Computed values

compound, space group, system, theory, result
Hg₂CdSSe₂, #44, -, MACE-MPA-0 (machine-learned potential), volume per atom 29.4 Å^3/atom
Ga₄As₃N, #221, -, LAK, formation energy per atom 0.39 eV/atom
ScCaSb₂, #139, -, DFT-PBEsol, electronic DOS in a window of about ±0.2 eV centered on the Fermi energy 0.805 states/eV per atom; arithmetic mean of the Voigt and Reuss shear moduli 22.59 GPa; Young's modulus E in the Hill approximation 56.97 GPa; c11 66.21 GPa; c12 32.87 GPa; c13 24.33 GPa
Ca2PdZn2, Immm, -, hybrid DFT (HSE06), electronic DOS in a window of about ±0.2 eV centered on the Fermi energy 0.460 states/eV per atom
Nb2MoRu4Ag, P4/mmm, -, optB88-vdW, electronic DOS in a window of about ±0.2 eV centered on the Fermi energy 0.850 states/eV per atom
C₄H₆N₄O₃Se₂, #2, -, HSEsol, calculated Eg^dir 4.171 eV
B₂Al₂NP₃, #156, +0.5% uniaxial strain along [11-20], DFT (r2SCAN), a 3.316 angstrom; unit-cell edge length c 11.32 angstrom; mass per unit volume 2.802 g/cm^3; average nearest-neighbour interatomic distance 1.948 angstrom; minimum first-shell coordination distance d_min of B 1.589 angstrom; maximum first-shell bond length around boron 2.024 angstrom
L12 Co₃Ti, #221, -, DFT (LDA), calculated bandgap 0.00 eV